First-principles data

With r2SCAN-L, we obtain for Ru4Ni3PtAl8 (space group I4/mmm, #139) (remark: doubtful: it includes the strain energy of another functional's geometry) an energy of mixing from RuPtAl2 and RuNiAl2 in the P4/mmm structure of -0.855 meV/atom.